Simulation summary

According to r²SCAN, IrPd$_{2}$Al$_{2}$ in Cmmm has a product of resistivity and electron mean free path along the least favourable axis of 20.6 ×10⁻¹⁶ Ω m².